First-principles data

Calculations on Zr3Ti2NbN6 [P3m1] with PET-MAD-S 1.6 (machine-learned potential) yield a ΔH_f of -1.81 eV atom⁻¹.